MoRuNi2 (I4/mmm); r²SCAN; resistivity at 300 K: 40.3 μΩ cm